{"formula": "Y8Pt3Te4Se", "sg": "R-3m", "xc": "r2SCAN+rVV10", "remark": "metallic, and in good metals electrons carry most of the heat", "Pugh's ratio B/G": 2.17, "longitudinal sound velocity v_L [km/s]": 3.95, "shear-wave speed c_s [km/s]": 2.11, "average sound speed v_avg [km/s]": 2.36, "Debye temp. [K]": 234, "κ_L,min [W/m·K]": 0.51}
{"formula": "RuPdAl2", "sg": "P4/mmm", "xc": "r²SCAN", "ε′(633 nm)": -0.59, "imaginary part of the dielectric function at 633 nm": 17}
{"formula": "Ca3Sc2ZrAs6", "sg": "C2/m", "xc": "r²SCAN", "average imaginary part of the interband relative permittivity (800–2500 nm)": 14}
{"formula": "Rh2PdPt6", "sg": "C2/m, #12", "xc": "r²SCAN", "cell volume per atom [A^3/atom]": 15.1}
{"formula": "TiGeSe3", "sg": "Pnma, #62", "xc": "r2SCAN+rVV10 shifted to the HSE06 gap", "n_∞": 3.74, "high-frequency dielectric constant": 14.0, "refractive index at a wavelength of 589 nm": 3.56, "static electronic birefringence": 0.736, "589 nm birefringence": 0.616, "direct absorption edge (α = 1 μm⁻¹) [eV]": 0.67}
{"formula": "orthorhombic lanthanum indate", "sg": "Pnma, #62", "xc": "GW (G₀W₀@r2SCAN)", "calculated direct gap E_g^dir [eV]": 4.70, "VBM quasiparticle weight Z": 0.78, "quasiparticle weight at the conduction band minimum": 0.83, "calculated fundamental gap including spin–orbit effects [eV]": 4.70, "calculated lowest direct bandgap including spin-orbit interaction [eV]": 4.70}
{"formula": "Pd14InTe", "sg": "P4/mmm, #123", "xc": "r²SCAN", "absorption cross section per particle volume (C_abs/V) for a small sphere immersed in water, 400 to 700 nm [μm²/μm³]": 17, "absorption cross section per particle volume (C_abs/V) for a small sphere immersed in water, 700 to 1350 nm [μm²/μm³]": 3.9}
{"formula": "Sr3TiVO7", "sg": "I4mm, #107", "xc": "r2SCAN+U", "ΔE to next VB (same spin) [eV]": 1.73}
{"formula": "Cu4AgSb", "sg": "F-43m, #216", "case": "121Sb Mössbauer resonance", "xc": "r²SCAN", "antimony isomer shift referenced to InSb [mm/s]": -0.81, "Sb quadrupole coupling constant [mm/s]": 0.00}
{"formula": "Sr4PtAg", "sg": "P4/mmm, #123", "xc": "r²SCAN", "mean net atomic charge of Sr from Bader analysis [e]": 1.17, "mean net atomic charge of Pt from Bader analysis [e]": -2.56, "mean net atomic charge of Ag from Bader analysis [e]": -2.14}
{"formula": "ZnCr2GeO6", "sg": "R3, #146", "xc": "r2SCAN+U", "m_e* [m_e]": 2.00}
{"formula": "YPt2In", "sg": "Amm2", "xc": "r²SCAN", "nearest-neighbour spacing d(Pt–Pt) [Å]": 2.74, "minimum platinum–indium bond distance d_min [Å]": 2.75, "minimum yttrium–platinum bond distance d_min [Å]": 2.79}
{"formula": "Tl2PuS3", "sg": "P21/m", "xc": "r2SCAN+rVV10", "DOS effective mass m_d* of the conduction band [m_e]": 9.3, "effective DOS N_c (T = 300 K) [cm⁻³]": 7.1e+20, "separation between the lowest conduction band and the next one of the same spin [eV]": 0.00, "effective hole mass [m_e]": 1.4, "effective hole mass for density of states calculations [m_e]": 1.9, "valence-band effective DOS at 300 K [cm⁻³]": 6.7e+19}
{"formula": "TaMo2Se6", "sg": "C2/m, #12", "xc": "r2SCAN+rVV10", "ρλ figure of merit along the worst transport axis [×10⁻¹⁶ Ω m²]": 724}
{"formula": "Cr3Fe2Si2", "sg": "R3m, #160", "xc": "r²SCAN", "ρλ figure of merit along the worst transport axis [×10⁻¹⁶ Ω m²]": 72.9, "spin polarization of the current [%]": 21}
{"formula": "C2H10F7N2Ta", "sg": "C2/c, #15", "xc": "r2SCAN+rVV10", "Pugh's ratio B/G": 2.80, "longitudinal sound velocity v_L [km/s]": 3.38, "shear-wave speed c_s [km/s]": 1.66, "average sound speed v_avg [km/s]": 1.86, "Debye temp. [K]": 265, "κ_L,min [W/m·K]": 0.85}